Calculations on the VB(101)/TiN(001) interface with r2SCAN+rVV10 yield a separation work of 3.31 J/m2, an adhesion energy Wad (capped at twice the metal's surface energy) of 3.31 J/m2 and an interfacial separation of 2.05 angstrom.